With r2SCAN with HSE06's shift, we obtain for melt-quenched amorphous Ge0.5S0.36Sb0.14 (remark: a learned potential made the glass; this method failed a lab check: Tauc gap, between like materials) a calculated Tauc gap of 0.429 eV. With r2SCAN with HSE06's shift, we obtain for melt-quenched amorphous Si0.48Y0.36Al0.16O1.74 (remark: a learned potential made the glass) a calculated Tauc gap of 6.39 eV and a RI at 633 nm of 1.701. With r2SCAN with HSE06's shift, we obtain for amorphous Nb62Ti20Si7Te11 oxide (remark: a learned potential made the glass) a calculated Tauc gap of 3.98 eV and a RI at 633 nm of 2.162. With r2SCAN with HSE06's shift, we obtain for melt-quenched amorphous Te0.4S0.27Sb0.25Ge0.08 (remark: a learned potential made the glass; this method failed a lab check: Tauc gap, between like materials) a calculated Tauc gap of 0.939 eV.